Task: estimate the HSE06 result for Cr_In in bixbyite indium(III) oxide (energetically preferred configuration in each charge state) (remark: the supercell may bias an open shell's anisotropy; not checked against measurements).
Answer: transition level above the valence band top at a hydrostatic volume change of -1.5% (+2/+1) 0.542 eV, transition level above the valence band top at a hydrostatic volume change of +1.5% (+2/+1) 0.659 eV, transition level above the valence band top at -2% biaxial strain in the (001) plane in the most favourable orientation (+2/+1) 0.517 eV, transition level above the valence band top at +2% biaxial strain in the (001) plane in the most favourable orientation (+2/+1) 0.709 eV, transition level above the valence band top at -1% strain under uniaxial stress along [110] in the most favourable orientation (+2/+1) 0.586 eV and transition level above the valence band top at +1% strain under uniaxial stress along [110] in the most favourable orientation (+2/+1) 0.627 eV

Q: What does ωB97X-D3(BJ) give for an intermediate of the gas-phase ligand exchange Ni(CH2CHCH2)2 + SiH2Cl2 → Ni(CH2CHCH2)Cl + SiH2ClCH2CHCH2 (singlet, whose only reacting bonds are the old Ni-C and the new Ni-Cl and the new Si-C, off the path)?
A: The Ni-C distance (bond that the reaction breaks) is 2.02 Å, the Ni-C Mayer bond order (bond that the reaction breaks) is 1.17, the Si-Cl distance (bond that the reaction breaks) is 2.58 Å, the Si-Cl Mayer bond order (bond that the reaction breaks) is 0.34, the Ni-Cl distance (bond that the reaction forms) is 2.23 Å and the Ni-Cl Mayer bond order (bond that the reaction forms) is 0.68.

Task: estimate the r²SCAN + Landauer transport result for Mn at the Σ3 (111)[1-10] STGB in bcc Mo (taking the place of molybdenum atoms, 5.82 solute atoms per square nanometre) (remark: this method missed its lab check on pure metals' clean boundaries; the functionals differ widely on the added resistance; what a magnetic solute adds depends strongly on the functional; the functionals differ on the solute's moment; may not be converged).
Answer: specific resistance added to the clean boundary's 0.104 fΩ m², specific resistance 0.890 fΩ m², mean electron reflection probability 51.9 % and Landauer conductance per area 0.5827 ×10¹⁵ S/m²

Q: What does rev-vdW-DF2 give for the reaction Ti(CH3NCH2)(N(CH3)2)2(Cp)* → Ti(N(CH3)2)2(Cp)* + CH3NCH2* on Si-terminated C54-TiSi2(111) (remark: this method puts whole depositions too far uphill)?
A: The reaction energy (each species adsorbed separately) is -1.05 eV.

Q: What does r²SCAN+SOC + Boltzmann transport with a constant mean free path give for IrPdB in Fdd2 (r2SCAN structure, axes c < a < b) (remark: the same calculation in r2SCAN missed its lab check)?
A: The apparent carrier density from the size of the mean Hall coefficient at 295 K is 5.36 ×10²² cm⁻³ and the Hall mobility at 295 K per nm of mean free path is 0.636 cm²/(V s).

Q: What does r²SCAN+rVV10//rev-vdW-DF2 give for the decomposition of adsorbed SiH3Cl to adsorbed SiH2Cl and adsorbed H on silicon-terminated tetragonal MoSi2(112) with 16.9 extra silicon atoms preadsorbed per square nanometer (simulation cell of 1.24 nm² in the surface plane) (remark: the same calculation in rev-vdW-DF2 missed its lab check on clean surfaces' barriers; the surface itself rearranges; the layer rearranges into a lower form than its reference; the layer has a lower arrangement that the search missed; counts from the reactant's rearranged layer)?
A: The activation barrier from the adsorbed reactant is 0.44 eV and the reverse activation barrier from the separately adsorbed products is 1.89 eV.

Task: estimate the r²SCAN+rVV10 result for Ag2 cluster on W(110) (most favorable adsorption geometry found, cluster unreacted with the surface) (remark: this method missed its lab check).
Answer: binding energy per atom against isolated adatoms (positive if bound) 0.05 eV, energy to detach one atom as an isolated adatom 0.09 eV, energy per atom relative to the bulk metal -0.04 eV and binding energy per atom against free atoms (positive if bound) 3.21 eV

Task: estimate the r²SCAN-D4//ωB97X-D3(BJ) result for the gas-phase dissociation HfCl2(OMe) → HfCl2 + OCH3 (remark: not checked against measurements).
Answer: bond dissociation energy at 0 K 5.31 eV

Q: What does r²SCAN give for migration of the As interstitial in quartz-type germania (path: the lowest for long-range travel along one line, charge +3) (remark: a rival form or path lies close; not checked against measurements)?
A: The migration volume (positive if pressure raises the barrier) is -6.5 Å³, the slope of the migration barrier with tensile biaxial strain in the (001) plane is 33 meV/%, the slope of the migration barrier with tensile strain under uniaxial stress along [100] (minimum over orientations) is -17 meV/% and the slope of the migration barrier with tensile strain under uniaxial stress along [100] (maximum over orientations) is 61 meV/%.

Q: What does r²SCAN+rVV10 give for tetragonal (P42/nmc) Hf0.5Zr0.5O2 with Sc on 6.25% of the cation sites and compensating vacancies on 1.56% of the O sites (clamped to the polar phase's (111) plane at +2% biaxial strain, in its own lowest orientation, one quasi-random Hf15Zr15Sc2O63 cell) (remark: this method missed its lab check; the tetragonal cell is distorted, and is tetragonal only on average)?
A: The energy relative to the polar Pca21 film is 16.7 meV per formula unit.

Q: What does r²SCAN+rVV10 give for the reaction OH(surface) + HF(g) → F(surface) + H2O(g) on Si0.5Ge0.5(100), with OH on each dimer's Si and H on its Ge, on alternate sides of the row, after replacing 3.3 OH per nm² by F (1.23 nm² cell) (remark: this method missed its lab check on metals; one random arrangement of the alloy)?
A: The mean reaction energy (from zero up to this coverage) is -0.40 eV and the mean reaction energy (from 2.4 per nm² up to this coverage) is -0.39 eV.

Q: What does r²SCAN ΔSCF give for C on O's site next to C on O's site in monoclinic ZrO2 in P21/c (charge +2, on the O site with 3 Zr at 2.05 to 2.16 Å, atom: C with 1 C at 1.25 Å and 3 Zr at 2.38 to 2.72 Å, part of the defect) (remark: such values missed their lab check)?
A: The initial-state part of the C 1s shift (relative to interstitial C at charge +4) is -7.14 eV.